[BEEF-vdW] PdPt5S8Te4 (space group P1, No. 1) (remark: doubtful: it includes the strain energy of another functional's geometry): ΔE_mix vs. C2/m Pt5PdS12 and C2/m Pt5PdTe12 = 38.30 meV/atom